First-principles data

| Crystal | Space group | Case | Theory | Remark | net magnetic moment μ [Bohr magnetons per atom] |
|---|---|---|---|---|---|
| ZnRh$_5$Fe$_4$ | P4/mmm, No. 123 | (110) surface plane, 8.4 Å film | DFT (PBEsol) | - | 1.70 |
| NiF$_3$ (nickel(III) fluoride) | R-3, No. 148 | (11-20) surface plane, 12.0 Å film | vdW-DF | - | 0.25 |
| γ-nickel | - | (111) surface plane, 18.0 Å film | DFT (PBEsol) | doubtful | 0.63 |
| Pd$_2$PuSi$_2$ | I4/mmm, No. 139 | (100) surface plane, 6.1 Å film | DFT (PBEsol) | not the ground state | 1.11 |
| PtMnBaO$_6$ | P312, No. 149 | (11-20) surface plane, 10.2 Å film | BLYP | - | 0.11 |
| NiRh$_2$ | Pmmn, No. 59 | (001) surface plane, 15.5 Å film | HSE03 | - | 0.89 |
| Ce$_2$Br$_5$ | P2$_1$/m, No. 11 | - | hybrid DFT (HSE06) | - | 0.43 |
| Mn$_4$NbZr | P-3m1, No. 164 | - | HISS | - | 1.78 |
| VCrFeSi | F-43m | - | r²SCAN+SOC | doubtful | 0.25 |
| GaMnV | I4mm, No. 107 | (100) surface plane, 11.8 Å film | DFT (PBEsol) | doubtful | 0.22 |
| CuNi$_3$ | C2/m, No. 12 | - | HISS | - | 0.65 |
| NbTaCr$_2$C$_4$ | R-3m, No. 166 | - | hybrid DFT (HSE06) | - | 0.65 |
| TaSn$_2$VSe$_8$ | P2/m, No. 10 | - | v2-sregTM | - | 0.10 |
| Ni$_5$Pt$_6$P | Immm, No. 71 | (010) surface plane, 10.4 Å film | r²SCAN+rVV10 | - | 0.48 |
| PdIr$_6$Cr | P4/mmm, No. 123 | - | TASK | doubtful | 0.01 |
| Co$_5$Si | P4/mmm, No. 123 | (110) surface plane, 7.3 Å film | HISS | doubtful: the cells may be in different spin or electronic states, so their differences needn't come from the stated change | 1.48 |